When a Ca dopant on a Zr site neighboring a F dopant on an O site in monoclinic zirconium oxide in P21/c (charge 0, spin 1/2, on the O site with 3 Zr at a mean 2.09 Å, about C1 symmetry, nucleus: Zr with 7 O at 1.99 to 2.35 Å, 2.14 Å from the atom with the most spin) is calculated with r2SCAN on HSE06 geometries (remark: this charge is never the stable one; the isotropic part is numerically unsure by about 3 MHz; the isotropic part lacks core polarization; in a test radical the isotropic part was over 25% off the all-electron value), the isotropic ⁹¹Zr HFCC is 10.5 MHz.
When a Ga dopant on a Hf site neighboring an Y dopant on a Zr site in ordered Hf0.5Zr0.5O2 in Pc (polar orthorhombic phase, Hf and Zr in alternate (001) planes, charge -1, spin 1/2, about C1 symmetry, nucleus: Zr with 7 O at 2.00 to 2.30 Å, 3.15 Å from the atom with the most spin) is calculated with DD-PBE0 on HSE06 geometries (remark: this charge is never the stable one; the isotropic part is numerically unsure by about 3 MHz; the isotropic part lacks core polarization), the isotropic ⁹¹Zr HFCC is 2.02 MHz.